{"compound": "Rh in place of one Cu atom 4.1 Å below the Cu(111) surface", "method": "rev-vdW-DF2", "z(Rh) − z(top atoms of clean surface) [angstrom]": -4.11, "Rh offset from the lattice site [angstrom]": 0.03, "closest rhodium–copper contact distance [angstrom]": 2.57, "Bader net atomic charge Q(Rh) [e]": -0.38, "greatest distance moved by a host atom [angstrom]": 0.05}